| Crystal | Space group | Case | Functional | Remark | Result |
|---|---|---|---|---|---|
| CaBi2HfO6 | R3 | self-trapped electron | DFT-r2SCAN | - | trapping energy 0.97 eV; energy level below the conduction band minimum 2.62 eV; lattice deformation energy 1.65 eV |
| BiScS3 | P2_1/m | (10-2) face, top layer S, then ScS, from the bulk band edges | r2SCAN+rVV10 | - | E_vac − E_VBM 5.6 eV |
| Ca5Ag2Ga | I4/mcm | (101) face, top layer Ca, then Ag | DFT-r2SCAN | - | E_vac − EF 2.7 eV |
| Ta2PdSe5 | Cmcm | - | r2SCAN+rVV10 | - | nearest-neighbour bond length d(Pd–Se) 2.49 Å; nearest-neighbour bond length d(Ta–Se) 2.57 Å |
| TaNb11 | Immm | (011) face, top layer half a plane of Nb, then Nb, Nb, Nb, Nb, Nb and Ta | DFT-r2SCAN | - | γ_surf 2.5 J/m² |
| Ba3MgTa2O9 | P-3m1 | point defect F_O, 6i site at (0.17, 0.83, 0.68), under the growth conditions most favorable for the defect | r2SCAN with HSE06 band edges | further charges may be stable | defect formation energy with EF halfway between the VBM and CBM -1.00 eV |
| Sr2CaMoO6 | Pmmn | (100) face, top layer O, then O, from the bulk band edges | DFT-r2SCAN | - | E_vac − E_CBM 3.7 eV |
| AgP15 | P-1 | point defect S_P, 2i site at (0.37, 0.55, 0.63), under the growth conditions most favorable for the defect | r2SCAN+rVV10 with HSE06 band edges | further charges may be stable | defect formation energy with EF halfway between the VBM and CBM 0.34 eV |